{"compound": "FeB4", "space_group": "Pnnm", "method": "DFT (r2SCAN)", "density of states within about 0.4 eV of the Fermi level [states/eV per atom]": 0.332, "shear modulus (Hill average) [GPa]": 208.0, "Young's modulus (Hill average) [GPa]": 501.5, "Poisson's ratio (Hill average)": 0.206, "longitudinal speed of sound in a polycrystal [km/s]": 11.01, "transverse speed of sound in a polycrystal [km/s]": 6.700}
{"compound": "HfAsO4F", "space_group": "C2/m, No. 12", "system": "N incorporated on the O sublattice (site 1 of 3), 1 in 16", "method": "DFT-PBEsol", "net spin moment of the cell [μB]": 1, "largest spin moment on one atom [μB]": 0.595}